Computed values

Within HSE06, the (116) surface of In2AlSb3 (space group I-4m2) (ending in In2AlSb3 over In2AlSb3, from the bulk band edges) is found to have an E_vac − E_CBM of 3.96 eV.

An Al–Zn defect pair (Al_Sn–Zn_Sn) in cassiterite (stannic oxide) was studied in HSE06 (remark: shallow levels aren't counted), where its most negative thermodynamically stable charge state equals -3 e.

The (210) face of KH (potassium hydride) (space group Fm-3m, no. 225) (terminated by a half layer of KH over KH, from the bulk band edges) was studied in r2SCAN, where its ionization energy equals 4.12 eV.

A N-for-O substitution in gamma-C2S (4c site (0.41, 0.25, 0.25)) was studied in r2SCAN with HSE06 band edges, where its zero-phonon energy for electron capture at a centre of charge 0 equals 3.10 eV, its E_rel (e⁻ capture at q = 0) equals 1.21 eV, its average phonon energy ⟨ħω⟩ for electron trapping at a defect of charge 0 equals 72 meV, its lower-bound Huang-Rhys factor for capture of an electron by the defect with charge 0 equals 16.7, its classical ΔE_b for nonradiative electron capture at charge 0 equals 0.74 eV and its photoluminescence peak energy for radiative recombination of a conduction-band electron with the defect in charge state 0 equals 1.89 eV.

Within HSE06, a Mg–Sc defect pair (Mg_Hf–Sc_Hf) in HfZrO4 (hafnium zirconate) (space group Pc, no. 7) (long-range-ordered alloy) (remark: the host may rearrange around Mg_Hf–Sc_Hf(0)) is found to have an ε(-/0) − E_v of 0.92 eV and an E_c − ε(-/0) of 4.66 eV.

Within HSE06, F on O's site in Ga(IO3)3 (space group P63) (site 6c at 0.05 0.22 0.89) is found to have an ε(-/+) − E_v of 2.72 eV and an E_c − ε(-/+) of 2.19 eV.

Within r2SCAN on a learned potential's paths, O migration by the vacancy mechanism in Ba8ZrTi7O24 (space group I4mm) (charge: -2, path: the easiest) is found to have a migration energy ΔE_m of 0.80 eV.

S1 Se3 Sn2 (space group Pmn2_1, no. 31) was studied in r2SCAN+rVV10, where its vertical distance between the top and bottom atoms of a layer equals 3.18 Å, its relaxation strain of the exfoliated layer equals -0.2 %, its interlayer spacing in the crystal equals 6.20 Å and its d_min (interlayer, atom to atom) equals 3.73 Å.

Within HSE06, a random solid solution of In6.25Ga0.75Te10 (space group R32, no. 155) is found to have a calculated electronic band gap of 1.76 eV.

The (111) face of antiperovskite La3AlN (space group Pm-3m, no. 221) (terminated by La3Al over N) was studied in r2SCAN+rVV10, where its electron work function equals 3.08 eV.

Within HSE06, the (130) face of In2 S1 Te2 (space group Imm2, no. 44) (terminated by In over Te, from the bulk band edges) is found to have an ionization energy of 6.55 eV.

Within HSE06, the (10-1) surface of C4H6CdClN3O3S (space group P-1) (ending in O (out of OH) over H (out of HS), S (out of HS), CO2H, H (out of OH) and C, from the bulk band edges) is found to have an ionization energy of 8.53 eV.

Within HSE06, a Co-for-Li substitution in Li4 Nb1 O12 Ta3 (space group R3, no. 146) (site 3a: 0 0 0.75) (remark: further charges may be stable) is found to have an ε(0/+) − E_v of 4.41 eV and an E_c − ε(0/+) of 0.77 eV.

Within r2SCAN, the (0001) face of Ge2 Ru3 Si1 Zr3 (space group P-62m, no. 189) (terminated by Ru3Ge2 over Zr3Si) is found to have an electron work function of 4.80 eV.

A Cr-for-Pt substitution in Pt3 Rb2 S4 (space group Fmmm, no. 69) (lattice site 8e (0.25, 0.25, 0), growth environment where the defect forms most readily) was studied in r2SCAN+rVV10 with HSE06 band edges (remark: further charges may be stable), where its formation energy (charge +1, Fermi level at VBM) equals -0.09 eV and its formation energy (charge 0, Fermi level at VBM) equals 0.37 eV.

Au1 O4 Se1 (space group P-1, no. 2) was studied in r2SCAN+rVV10, where its interlayer spacing in the crystal equals 4.22 Å and its d_min (interlayer, atom to atom) equals 2.78 Å.

Within r2SCAN with HSE06 band edges, a Zr-for-Sc substitution in F8 Sc2 Sr1 (space group C2/m, no. 12) (growth conditions giving the lowest defect formation energy) (remark: further charges may be stable) is found to have a ΔH_f (E_F = E_VBM + E_g/2) of -2.36 eV.

The (110) surface of Cu2GeSe3 (space group Cc) (ending in Se over Cu and Se and, on the other side, ending in Cu over Se and Cu) was studied in r2SCAN, where its γ_avg equals 0.41 J/m^2 and its average of the principal surface stresses (mean of both faces, tension positive) equals 0.0 N/m.

A C–Nb defect pair (C_O–Nb_Hf) in m-hafnium dioxide was studied in HSE06 (remark: C_O–Nb_Hf(+7) may not be converged), where its metastable ε(6+/7+) − E_v equals 2.51 eV and its metastable E_c − ε(6+/7+) equals 3.18 eV.

A Cl-for-O substitution in pre-perovskite lead titanium oxide (Wyckoff site 8h, x = 0.26, y = 0.55, z = 0) was studied in r2SCAN with HSE06 band edges, where its ZPL energy for hole capture by the 0 charge state equals 2.80 eV, its Franck-Condon shift d_FC for capture of a hole by a center of charge 0 equals 0.75 eV, its average vibrational quantum for hole capture by a center of charge 0 equals 76 meV, its lower bound on the Huang–Rhys factor S for hole capture in charge state 0 equals 9.9, its classical hole capture barrier from the configuration coordinate diagram (initial charge 0) equals 1.39 eV and its luminescence peak if a centre of charge 0 captures a hole radiatively equals 2.04 eV.

Within r2SCAN+rVV10, the (001) face of alpha-lead monoxide (terminated by Pb over 2 O) is found to have a surface relaxation Δz of the outer Pb atoms (relative to the slab center, outward positive) of 0.03 Å.

Mg on Al's site in Al4C2SeS (space group I-4) (in the growth that favours it most) was studied in r2SCAN with HSE06 band edges, where its ΔH_f (E_F = E_VBM + E_g/2) equals 2.58 eV.

The (100) face of C3 Cr1 Sc2 (space group Pbam, no. 55) (terminated by Sc (out of ScC) over Cr, C, C (out of ScC), C, 2 Sc, C and ScC) was studied in r2SCAN, where its surface relaxation Δz of the outer Sc atoms (relative to the slab center, outward positive) equals -0.26 Å.

Within r2SCAN with HSE06 band edges, antisite Li on the Ta sublattice in M-LiTa3O8 (8f site at (0.24, 0.09, 0.75)) is found to have an ε(-/+) − E_v of 1.62 eV and an E_c − ε(-/+) of 3.32 eV.